the Ir<sub>4</sub>Ni<sub>5</sub>(110) surface [I4/mmm, no. 139] (d<sub>slab</sub> = 16.5 Å) was studied in r²SCAN, where its surface energy equals 2.74 J/m². the ordered Cd<sub>0.5</sub>Zn<sub>0.5</sub>O(010) surface [Cmc2<sub>1</sub>, no. 36] (d<sub>slab</sub> = 19.0 Å) was studied in PET-OMat-S (machine-learned potential), where its surface energy equals 0.91 J/m². Within HISS, the (010) surface of La2CoPtO6 [P21/c] (5.8 Å film) (remark: doubtful: it includes the strain energy of another functional's geometry) is found to have a surface energy of 1.49 J/m². Within PBEsol, the CoGaZr<sub>4</sub>(101) surface [P4/mcc, no. 124] (d<sub>slab</sub> = 4.1 Å) is found to have a surface energy of 1.86 J/m². Within HSE06, the (11-20) surface of ilmenite-type ZnSiO3 [R-3] (4.8 Å film) is found to have a surface energy of 1.14 J/m². the Cu<sub>2</sub>Ti<sub>3</sub>(110) surface [I4/mmm, no. 139] (d<sub>slab</sub> = 6.5 Å) was studied in PBEsol, where its surface energy equals 1.94 J/m². the triclinic copper tungstate(100) surface (d<sub>slab</sub> = 13.9 Å) was studied in PBEsol (remark: not the ground state; doubtful), where its surface energy equals 2.81 J/m². Within WC, the Se<sub>3</sub>Sn<sub>2</sub>Sr(10-10) surface [P-3m1, no. 164] (d<sub>slab</sub> = 11.1 Å) (remark: doubtful: it includes the strain energy of another functional's geometry) is found to have a surface energy of 0.49 J/m². Within r²SCAN, the GaSrZn(100) surface [Imm2, no. 44] (d<sub>slab</sub> = 6.9 Å) is found to have a surface energy of 0.91 J/m². the Pd<sub>4</sub>RhZn<sub>5</sub>(101) surface [P4/mmm, no. 123] (d<sub>slab</sub> = 11.9 Å) was studied in LDA (remark: doubtful: it includes the strain energy of another functional's geometry), where its surface energy equals 2.12 J/m². Within PBEsol, the CTi<sub>4</sub>(10-11) surface [R-3m, no. 166] (d<sub>slab</sub> = 5.1 Å) is found to have a surface energy of 2.19 J/m². Within PBEsol, the FeSc<sub>4</sub>Te(001) surface [C2/c, no. 15] (d<sub>slab</sub> = 5.1 Å) is found to have a surface energy of 1.21 J/m². the HfP<sub>6</sub>Y<sub>5</sub>(010) surface [C2/m, no. 12] (d<sub>slab</sub> = 5.9 Å) was studied in PBEsol, where its surface energy equals 1.66 J/m². the Bi<sub>2</sub>Ca<sub>3</sub>Sb(10-10) surface [P6<sub>3</sub>/mcm, no. 193] (d<sub>slab</sub> = 14.3 Å) was studied in r²SCAN+SOC (remark: doubtful: it includes the strain energy of another functional's geometry), where its surface energy equals 0.61 J/m². the NiRh<sub>4</sub>(001) surface [Immm, no. 71] (d<sub>slab</sub> = 6.6 Å) was studied in PET-OMat-S (machine-learned potential), where its surface energy equals 2.32 J/m². Within r²SCAN, the Ge<sub>2</sub>Ni<sub>2</sub>Pd<sub>4</sub>Si(010) surface [Amm2, no. 38] (d<sub>slab</sub> = 5.4 Å) is found to have a surface energy of 1.67 J/m².